According to r²SCAN+D3(BJ), the (11-20) surface of BaGaGeH (space group P3m1) (10.8 Å film) has a valence band maximum below the vacuum level of 3.60 eV.
At the HISS level, the (001) ordered PbS₀.₂₅Se₀.₇₅ surface (space group P2₁/m) (film 12.1 angstroms in thickness) shows a valence band maximum below the vacuum level of 4.92 eV.
According to DFT-PBEsol, the (010) surface of Ba2InPbP (space group P21/m) (9.5 Å film) has a valence band maximum below the vacuum level of 3.27 eV.
At the DFT (LDA) level, the (010) Na₅InO₄ surface (space group Pmmn) (film 11.4 angstroms in thickness) shows a valence band maximum below the vacuum level of 3.95 eV.
According to HSE03+SOC, the (010) surface of Cd4ZnS4Se (space group Imm2) (8.1 Å film) has a valence band maximum below the vacuum level of 6.24 eV.
At the r²SCAN+D3(BJ) level, the (010) Fr₂Zn₂Te₃ surface (space group C2/m) (film 11.2 angstroms in thickness) (remark: doubtful: the cell's symmetry or starting geometry may have kept it from a lower structure) shows a valence band maximum below the vacuum level of 4.13 eV.
At the mTASK level, the (100) RuAsSe surface (space group P2₁) (film 11.2 angstroms in thickness) shows a valence band maximum below the vacuum level of 4.89 eV.
According to rVV10, an atomically thin sheet of LiCrBr₄ (space group P2/m) (1 ML) has a valence band maximum below the vacuum level of 6.30 eV.
At the OFR2 level, the (100) ordered Sn₀.₅Ge₀.₅Te surface (space group Fdd2) (film 19.4 angstroms in thickness) shows a valence band maximum below the vacuum level of 4.47 eV.
According to DFT-PBEsol, the (110) LiScAuAl surface (space group F-43m) (film 4.5 angstroms in thickness) has a valence band maximum below the vacuum level of 3.58 eV.
According to hybrid DFT (HSE06), the (100) CsCaBr₃ surface (space group Cmcm) (film 8.6 angstroms in thickness) has a valence band maximum below the vacuum level of 6.61 eV.
At the HISS level, the (11-20) RbHgTlCl₆ surface (space group P312) (film 3.4 angstroms in thickness) shows a valence band maximum below the vacuum level of 8.67 eV.
At the DFT (r2SCAN) level, an atomically thin sheet of SiBiTe₃ shows a valence band maximum below the vacuum level of 5.54 eV.
At the hybrid DFT (HSE06) level, the (100) Ca₂MgO₃ surface (space group Immm) (film 9.7 angstroms in thickness) shows a valence band maximum below the vacuum level of 4.62 eV.
According to BEEF-vdW, the (100) LaBiO₃ surface (space group Pnma) (film 6.5 angstroms in thickness) has a valence band maximum below the vacuum level of 5.66 eV.
At the TASK level, a sheet of CoTeI (space group P21/m) (2 layers) shows a valence band maximum below the vacuum level of 4.91 eV.